DFT results

Q: What does LAK on r²SCAN geometries give for an O atom (bonded to 1 In, 1 Ga and 1 Zn; to 2 In, 1 Ga and 1 Zn without the defect; 3.06 Å from the defect) at interstitial H (charge +1; as a hydroxyl; nearest metals Ga at 2.3 Å, In at 2.5 Å, In at 2.8 Å, In at 3.1 Å and Zn at 3.2 Å) in InGaZnO4 quenched into the amorphous state at 3 K ps⁻¹ (remark: such values missed their lab check; a learned potential made the glass)?
A: The nuclear quadrupole coupling constant C_Q of ¹⁷O is 3.54 MHz.